DFT results

| Compound | System | Theory | Remark | Trap depth E_c − E_t (1+/1-) [eV] |
|---|---|---|---|---|
| F occupying the oxygen site in underdense a-InGaZnO4 (ρ = 5.53 g cm⁻³) | O position, pre-defect bond distances (Å): 1.86 (Ga), 1.94 (Zn), 2.32 (In), 2.40 (In) | HSE06 (relaxed in HSE06) | a learned potential made the glass; not checked against measurements; one site in one model | -0.48 |
| nitrogen-on-oxygen substitutional defect in amorphous indium-gallium-zinc oxide (In:Ga:Zn molar ratio of 3:1:1) | 3-fold O site, pre-defect distances 1.91/1.94 Å to Zn and 2.10 Å to In | HSE06 hybrid DFT | a learned potential made the glass; not checked against measurements, and a related check on crystals missed; the RPA puts such levels lower in energy; one site in one model; may include the glass's own relaxation; includes a lasting rearrangement of the glass | 0.55 |